Calculated properties

r²SCAN run on amorphous InGaZnO4, Ga atom (bonded to 5 O; to 6 O without the defect; 2.19 Å from the defect) at an O vacancy (charge +2; the missing O was bonded to 1 In, 2 Ga and 1 Zn; nearest metals Ga at 2.2 Å, Ga at 2.2 Å, In at 2.3 Å, Zn at 2.7 Å and In at 3.3 Å) (remark: not checked against measurements; a learned potential made the glass; without the cell's charged background, about 0.2 eV higher per unit of positive charge; with the core hole its sign may differ) finished: Ga 1s XPS binding energy shift (initial-state approximation) referenced to the mean of all Ga sites in the defect-free film = 0.10 eV, initial-state contribution to the Ga 1s binding energy shift, referenced to the same atom with no defect present = 0.54 eV
r²SCAN run on amorphous In-Ga-O with In:Ga = 3:1, Ga atom (bonded to 5 O; 2.68 Å from the defect) at an O vacancy (charge 0; the missing O was bonded to 1 In and 2 Ga; nearest metals Ga at 2.0 Å, In at 2.0 Å, Ga at 2.7 Å, Ga at 3.2 Å and In at 3.5 Å) (remark: not checked against measurements; a learned potential made the glass; with the core hole its sign may differ) finished: Ga 1s XPS binding energy shift (initial-state approximation) referenced to the mean of all Ga sites in the defect-free film = -0.06 eV, initial-state contribution to the Ga 1s binding energy shift, referenced to the same atom with no defect present = 0.25 eV